Task: estimate the r2SCAN+rVV10 result for the ligand transfer F* + Ga(NMe2)3 → NMe2* + GaF(NMe2)2, which hands NMe2 to a top Al atom (originally bonded to 4 F and 2 O) on AlOF in the amorphous phase (cell area 1.39 nm²) (remark: one site of one small amorphous model; the starting site has a lower form).
Answer: zero-point correction to the activation barrier from the adsorbed state 0.01 eV, change in zero-point energy from the separated reactants to the transition state 0.01 eV, ZPE correction to E_ads before reaction 0.01 eV and ΔE_ZPE for the reaction, from isolated reactants to isolated products 0.03 eV